First-principles data

| Compound | Case | Functional | Remark | Saddle-point energy vs. neutral passivated site plus a hole at E_V of GaAs [eV] |
|---|---|---|---|---|
| an As dangling bond (backed by two Ga) near the interface of Al2O3 on As-terminated GaAs(001) | 0.7 Å into the GaAs from interface 1, the upper As-terminated (001) face of GaAs against Al2O3, total charge +1, reaction: As-H → bare As + H in a nearby bond | HSE06 | one path at one site in one model; a route with other bond changes is lower; the bonds that change differ from those named; not checked against measurements | 1.7 |